## Al₄GeO₈ (#12), (001) surface plane, film thickness 22.7 Å
vdW-DF-cx results
valence band maximum below the vacuum level: 6.7 eV

## rucklidgeite (PbBi2Te4) (R-3m), sheet, 2 layers
hybrid DFT (HSE06) results
valence band maximum below the vacuum level: 5.3 eV

## BaSrO2 (P4/mmm), (110) surface, 8.2 Å film
PBE+D4 results
valence band maximum below the vacuum level: 3.0 eV

## Au₄NI (#119), (100) surface plane, film thickness 7.2 Å
DFT (r2SCAN) results
valence band maximum below the vacuum level: 4.6 eV

## strontiofluorite (strontium difluoride), (111) surface plane, film thickness 10.0 Å
PBE0@PBE results
valence band maximum below the vacuum level: 9.9 eV
experimental value: SrF2 (Fm-3m): ionisation energy 10.96 eV (printed as work function, Fermi energy plus half the gap)

## SnOS (#198), (001) surface plane, film thickness 11.5 Å
DFT (PBE) results
valence band maximum below the vacuum level: 6.2 eV

## ZrO2 (P42/nmc), (100) surface, 7.2 Å film
DFT (PBE) results
valence band maximum below the vacuum level: 5.8 eV

## ordered InSb₀.₅As₀.₅ (#115), (100) surface plane, film thickness 20.4 Å
r2SCAN+D3(BJ) results
valence band maximum below the vacuum level: 4.8 eV